monoclinic HfTiSe₄ (space group P2₁/c, #14), under an applied pressure of 6 GPa
functional: rSCAN
remark: doubtful: it includes the strain energy of another functional's geometry
relative enthalpy ΔH vs. the R-3m polymorph: -208.3 meV/atom